According to HSE06 ΔSCF on r²SCAN geometries, an O atom (neighbours Ga at 1.85 Å (which has 4 O), Zn at 1.94 Å (4 O), In at 2.13 Å (3 O); 2.68 Å from the defect) at an O vacancy holding one H (charge -1; as H on metal; the missing O was bonded to 1 In and 2 Zn; nearest metals Zn at 1.6 Å, Zn at 1.8 Å, In at 1.8 Å, Zn at 2.8 Å and In at 2.9 Å) in amorphous indium gallium zinc oxide with an atomic ratio of In:Ga:Zn = 1:1:4 (remark: not checked against measurements; a learned potential made the glass; metals trap two of the electrons, and in HSE06 such forms are almost never as stable as charge +1; without the cell's charged background, about 0.2 eV higher per unit of positive charge) has an O 1s chemical shift in binding energy, referenced to the average of all O sites in the defect-free film of -0.42 eV.